First-principles data

Calculations on the 180° domain wall on (010) in polar orthorhombic (Pca21) HfO2 (with the tetragonal pattern kept and the polar layers in register) with r2SCAN+rVV10 (remark: not checked against measurements) yield an areal energy density of the domain wall of 420.1 mJ/m², a barrier for the whole wall to move one step with oxygen crossing the cation plane of 578.5 mJ/m², a ΔP across the domain wall (oxygen crossing the cation plane) of 136.1 μC cm⁻² and a lattice expansion perpendicular to the wall plane of 9 pm.